We ran r2SCAN meta-GGA on Si₃GeSn₂ (space group Imm2) and found that its computed E_gap is 0.00 eV. We ran TPSS on Sb_{Pb} (site 3 of 3) in lead zirconium titanium oxide (Pb₃ZrTi₂O₉) (space group P4mm) (1 in 6) and found that its computed largest spacing between adjacent energy levels near the Fermi level is 2.015 eV and its computed energy gap between occupied and unoccupied states is 0.000 eV. When a two-dimensional (2D) nanosheet of Sb₄Se₃Te₃ (space group Pm) (2 layers) is calculated with r2SCAN meta-GGA (remark: doubtful), the ionization potential is 5.31 eV. We ran GGA-PBEsol on a slab cut parallel to the (112̄0) plane of cadmium silicon phosphide (CdSiP₂) (about 8 Å thick (on the ordered crystal's own axes), with As for the outermost P) and found that its ionization potential is 5.04 eV. We ran PBE+D3(BJ) on ZrHf₃S₆Se₂ (space group Cm) and found that its unit cell dimension a is 24.22 angstrom, its lattice parameter b is 3.640 angstrom and its c-axis lattice parameter is 6.290 angstrom. When a (111) film of Au (about 7 Å thick, with Pt for the outermost Au) is calculated with MS2 (remark: doubtful), the workfunction is 5.89 eV. We ran MACE-MPA-0 (machine-learned potential) on hafnium zirconium titanium oxide (Hf₂ZrTiO₈) (space group Pm) and found that its ΔEf is -3.49 eV atom⁻¹. We ran DFT-LDA on a two-dimensional (2D) nanosheet of TiZrN₂I₂ (space group Pmm2) (2 layers) (remark: doubtful) and found that its electron affinity is 5.31 eV.